Calculated properties

Ag2B2SeTe3 [C2], -1.5% (001) biaxial strain; DFT (PBEsol); calculated E_g^dir: 0.779 eV
NaBaP [P4/nmm]; r2SCAN meta-GGA; electron band mass: 0.36 m_0